First-principles data

DFT-PBEsol run on Bi2InAu3 [I4/mmm] (remark: doubtful) finished: density of states within about 0.2 eV of the Fermi level = 0.465 states/eV per atom
DFT-PBEsol run on ScHfNi [P4/nmm], on the lattice of YHfNi finished: density of states within about 0.2 eV of the Fermi level = 1.021 states/eV per atom, Drude plasma energy (mean over directions) = 2.954 eV, Drude plasma energy (in the basal plane) = 3.018 eV, Drude plasma energy (along c) = 2.823 eV, resistivity times mean free path, ρλ (mean over directions) = 15.13 10⁻¹⁶ Ω m², resistivity times mean free path, ρλ (in the basal plane) = 15.15 10⁻¹⁶ Ω m²
BEEF-vdW run on MnIr2 [Cmmm], +1.2% uniaxial strain along [010] finished: density of states within about 0.2 eV of the Fermi level = 1.006 states/eV per atom, spin polarisation near the Fermi level = 52.75 %, largest spin moment on one atom = 2.907 μB, energy relative to the unstrained cell = 1.800 meV/atom, uniaxial stress, positive in tension = 3.502 GPa
r2SCAN+SOC run on TiNbSi [Fmmm] finished: density of states within about 0.2 eV of the Fermi level = 0.658 states/eV per atom
hybrid DFT (HSE06) run on In2Ir [P-62m] finished: density of states within about 0.2 eV of the Fermi level = 0.267 states/eV per atom
HSE06+D3(BJ) run on AlTe [Fm-3m] finished: density of states within about 0.2 eV of the Fermi level = 0.386 states/eV per atom, mean Fermi velocity = 11.14 10⁵ m/s
DFT (LDA) run on CaPtSiGe2 [I4mm] finished: density of states within about 0.2 eV of the Fermi level = 0.318 states/eV per atom
optB86b-vdW run on NaO3 [P2_1] finished: density of states within about 0.2 eV of the Fermi level = 1.145 states/eV per atom
vdW-DF2 run on NiRh [P4/mmm] finished: density of states within about 0.2 eV of the Fermi level = 2.019 states/eV per atom, mean Fermi velocity = 2.721 10⁵ m/s
r2SCAN+SOC run on Cd3MgBa2Ge4 [C222] (remark: doubtful) finished: density of states within about 0.2 eV of the Fermi level = 0.292 states/eV per atom
r2SCAN+rVV10 run on AuNi [Pm-3m] finished: density of states within about 0.2 eV of the Fermi level = 1.204 states/eV per atom, mean Fermi velocity = 2.869 10⁵ m/s
DFT-PBEsol run on GaNiV [I4mm], in the unit cell of VRuGa finished: density of states within about 0.2 eV of the Fermi level = 1.026 states/eV per atom, mean Fermi velocity = 2.591 10⁵ m/s, Drude plasma energy (mean over directions) = 3.971 eV, Drude plasma energy (in the basal plane) = 4.010 eV, Drude plasma energy (along c) = 3.893 eV, resistivity times mean free path, ρλ (mean over directions) = 9.217 10⁻¹⁶ Ω m²
HISS run on ZnNiLa2 [Amm2] finished: density of states within about 0.2 eV of the Fermi level = 0.657 states/eV per atom, mean Fermi velocity = 2.611 10⁵ m/s
DFT-PBEsol run on PtRu3 [Pm-3m] finished: density of states within about 0.2 eV of the Fermi level = 0.992 states/eV per atom, mean Fermi velocity = 6.145 10⁵ m/s
MS-B86bl run on In3P2As [P-3m1], -0.5% uniaxial strain along [0001] finished: density of states within about 0.2 eV of the Fermi level = 0.455 states/eV per atom
optB88-vdW run on Sn2Al3RhY3 [P-62m] finished: density of states within about 0.2 eV of the Fermi level = 0.283 states/eV per atom
DFT (r2SCAN) run on MoCuMn2O6 [R3] finished: density of states within about 0.2 eV of the Fermi level = 0.350 states/eV per atom, spin polarisation near the Fermi level = 100 %, largest spin moment on one atom = 4.085 μB
AM05 run on AlZnNi [Pmmm] finished: density of states within about 0.2 eV of the Fermi level = 0.375 states/eV per atom, mean Fermi velocity = 7.197 10⁵ m/s
r2SCAN+rVV10 run on Mn3Nb2Ti [P4/mmm], under uniaxial strain of +1% in the [100] direction, other dimensions fixed finished: density of states within about 0.2 eV of the Fermi level = 0.521 states/eV per atom, spin polarisation near the Fermi level = -47.93 %, largest spin moment on one atom = 0.593 μB
BEEF-vdW run on NiHf6Sb2 [P-62m], in the unit cell of Hf6NiGa2 finished: density of states within about 0.2 eV of the Fermi level = 0.565 states/eV per atom
LAK run on HgGeSb2 [R-3m], on the lattice of InGeSb2 finished: density of states within about 0.2 eV of the Fermi level = 0.590 states/eV per atom, mean Fermi velocity = 8.717 10⁵ m/s
DFT (r2SCAN) run on SnCdCu2SeTe3 [Cm], uniaxial [010] strain of -3% finished: density of states within about 0.2 eV of the Fermi level = 0.033 states/eV per atom, energy relative to the unstrained cell = 5.008 meV/atom, uniaxial stress, positive in tension = -1.861 GPa
r2SCAN+rVV10 run on NiPtIr2 [I-4m2] finished: density of states within about 0.2 eV of the Fermi level = 1.105 states/eV per atom, mean Fermi velocity = 3.563 10⁵ m/s
DFT-PBEsol run on NbAg2BaS4 [I222] finished: density of states within about 0.2 eV of the Fermi level = 0.751 states/eV per atom